According to HSE06-D3(BJ)//r2SCAN+rVV10, the reaction O-[C5H13O2Si]* + RuCp2 → O-Ru(C5H5)* + [C5H13O2Si]C5H5 (RuCp2 = bis(cyclopentadienyl)ruthenium) at a full inhibitor layer of trimethoxy(propyl)silane (bound by Si(nPr)(OMe)3 + H* → SiC5H13O2* + CH4O; 2.8 per nm²), less one molecule per cell, on amorphous SiO2 with 4.1 OH/nm² (lateral cell area: 1.45 nm²) (remark: not checked against measurements; a higher saddle may lie on the way; from a constrained structure, not a true saddle; one patch of a glass that a learned potential made; the slab has a lower form) has an ETS relative to the separated reactants of 3.33 eV and an activation barrier from the adsorbed state of 4.08 eV.